DFT results

When the (110) surface plane of Al$_{2}$ScLa in P4/mmm (5.0 Å thick film) is calculated with GGA-PBEsol, the surface energy per unit area is 1.12 J m⁻². When a La-for-Ta substitution in 1T-TaS$_{2}$ (1/9 substitution) is calculated with r2SCAN+D3(BJ)-ATM+SOC, the density of states N(E) averaged over approximately E$_{F}$ ± 0.4 eV is 0.461 states/eV per atom.